Formula, Theory, Remark, Valence offset (film less substrate) [eV], Conduction offset (film less substrate) [eV]
P-3m1 MgI2(0001)/P63/mmc SrIn2P2(0001) interface, r2SCAN+rVV10 with HSE06 band edges, -, -2.56, 0.578
"Pm-3m BaZrO3(110)/P63/m Ba4Ta2O9(0001) interface, lattice match 2", r2SCAN+rVV10 with HSE06 band edges, -, -0.583, -1.50
F-43m AgI(110)/Fm-3m CeO2(110) interface, r2SCAN+rVV10 with HSE06 band edges, -, 1.83, 0.630
P63mc AlN(11-20)/P42/nmc HfO2(100) interface, r2SCAN+rVV10 with HSE06 band edges, -, 1.35, 0.691
Pbcm PbO(100)/C2/c Nb2O5(100) interface, r2SCAN+rVV10 with HSE06 band edges, -, 3.34, 2.13
Fm-3m BaS(100)/Fm-3m BaTe(100) interface, r2SCAN+rVV10 with HSE06 band edges, -, -0.870, 0.152
R-3m RbSmO2(10-14)/F-43m GaN(110) interface, r2SCAN+rVV10 with HSE06 band edges, 4f levels left out, -0.417, 1.46
Fm-3m CaS(100)/Fd-3m ZnAl2O4(100) interface, r2SCAN+rVV10 with HSE06 band edges, -, 2.03, -0.614
F-43m ZnSe(110)/P42/mnm ZnF2(100) interface, r2SCAN+rVV10 with HSE06 band edges, -, 4.03, 0.218
"Fm-3m CaF2(110)/Pmc21 AlGaN2(100) [wurtzite (11-20)] interface, lattice match 2", r2SCAN+rVV10 with HSE06 band edges, -, -4.95, 0.152
Fm-3m KBr(100)/F-43m AgI(100) interface, r2SCAN+rVV10 with HSE06 band edges, -, -1.64, 1.60
F-43m BAs(110)/Cmc21 Si2N2O(110) interface, r2SCAN+rVV10 with HSE06 band edges, -, 2.58, -2.32